Calculated properties

the reaction HCl* → Cl* + H* on Si-terminated Mo3Si(110) by harmonic transition-state theory on RPBE//rev-vdW-DF2 (remark: the saddle is mainly another motion than the bond's breaking; the reactant is unbound in this method, so this means little) → log10 of the forward rate constant in s⁻¹ at 200 °C 13.0, log10 of the forward rate constant in s⁻¹ at 300 °C 13.1, log10 of the forward rate constant in s⁻¹ at 400 °C 13.1
stack of SiO2 on Si0.75Ge0.25(001) strained to Si, interface index 1 by r²SCAN (remark: one small model of the interface; the alloy is an ordered stand-in; the same calculation in HSE06 missed its lab check) → VBO, Si0.75Ge0.25 relative to a-SiO2, E_v(Si0.75Ge0.25) − E_v(a-SiO2) 3.15 eV, conduction band minimum of amorphous SiO2 relative to the Si0.75Ge0.25 conduction band minimum 2.64 eV